DFT results

Formula & Space group & Case & Method & Result & experimental value \\
\hline
B1 lead(II) sulfide & - & (110)-oriented surface, 14.6 Å thick & r²SCAN+rVV10 & EA 4.1 eV & PbS (Fm-3m): electron affinity = 4.6 eV (300 K) \\
MgSn3Se4 & Pm-3m & - & DFT (PBE) & average volume per atom 26 Å^3/atom & - \\
RuSeTe & Pmn21 & Ru_Se⁰ center, 24-atom supercell, referenced to the pure elements & DFT (PBE) & E_f 3.2 eV & - \\
titanium oxybromide (TiOBr) & Pmmn & sheet, 1-layer-thick film & DFT (r2SCAN) & vacuum work function 4.9 eV & - \\